DFT results

GGA-PBE run on ordered CaHf0.5Zr0.5O3 [No. 123] (remark: doubtful) finished: hole effective mass m_h* harmonically averaged over directions = 1.329 m_0
GGA-PBE run on ordered Cd0.2Zn0.8S0.2Se0.8 [No. 44], [001]–[100] shear strain: +1.2% finished: hole effective mass m_h* harmonically averaged over directions = 0.254 m_0
GFN1-xTB (tight binding) run on TiPt2S2Se4, sheet finished: hole effective mass m_h* harmonically averaged over directions = 0.787 m_0
r2SCAN meta-GGA run on Al2GaInS5O [No. 1], under biaxial strain of -1.5% in the (001) plane finished: hole effective mass m_h* harmonically averaged over directions = 1.051 m_0
GGA-PBEsol run on rock-salt RbF [Fm-3m], -1% biaxial strain in the (110) plane (remark: doubtful) finished: hole effective mass m_h* harmonically averaged over directions = 3.096 m_0
GGA-PBE run on Zr3Si3N8 [No. 146], (0001) plane strained biaxially by -4.5%, remaining dimensions unchanged finished: hole effective mass m_h* harmonically averaged over directions = 1.612 m_0
DFT-LDA run on rocksalt LiCl [No. 225], under biaxial strain of +1% in the (001) plane (remark: doubtful) finished: hole effective mass m_h* harmonically averaged over directions = 1.099 m_0
rev-vdW-DF2 run on Ge2SbInS5 [No. 156] finished: hole effective mass m_h* harmonically averaged over directions = 1.223 m_0